| crystal | case | theory | minimum Pb–O interatomic distance in charge state +2 [Å] | Pb dopant offset from the lattice site at q = +2 [Å] | minimum Pb–O interatomic distance in charge state 0 [Å] | Pb dopant offset from the lattice site at q = 0 [Å] |
|---|---|---|---|---|---|---|
| rhombohedral BaTiO3 | Pb at the Ba position (Pb_Ba) | DD-RSH-CAM | 2.14 | 0.76 | 2.49 | 0.27 |